Calculated properties

InGaZnO4 (amorphous, low density, 4.75 g/cm³), O atom (bonded to 1 Ga and 2 Zn; 3.92 Å from the defect) at interstitial H (charge -1; as H on metal; nearest metals Zn at 1.7 Å, In at 1.8 Å, Zn at 2.9 Å, In at 3.2 Å and Ga at 3.3 Å) | LAK on r2SCAN geometries (remark: such values missed their lab check; a learned potential made the glass; usually not the lowest form at this charge) | quadrupole coupling C_Q of ¹⁷O: 4.69 MHz